Computed values

crystal, case, method, remark, decadic logarithm of the rate of passage over the barrier (s⁻¹ per empty site) starting from gas at 1 Torr and 100 °C, decadic logarithm of the rate of passage over the barrier (s⁻¹ per empty site) starting from gas at 1 Torr and 200 °C, decadic logarithm of the rate of passage over the barrier (s⁻¹ per empty site) starting from gas at 1 Torr and 300 °C, decadic logarithm of the rate of passage over the barrier (s⁻¹ per empty site) starting from gas at 1 Torr and 400 °C, decadic logarithm of the unimolecular rate constant (s⁻¹) for reaction of the adsorbed complex at 100 °C, decadic logarithm of the unimolecular rate constant (s⁻¹) for reaction of the adsorbed complex at 200 °C
α-cristobalite SiO2(101) with 2.4 OSiMe3 and 2.4 OH per nm², "reaction O-H* + InMe3 → O-InMe2* + CH4 (first ligand exchange), 1.63 nm² cell", transition-state theory on r2SCAN+rVV10, this method missed its lab check on barriers, -0.5, -0.6, -0.6, -0.6, 4.2, 6.0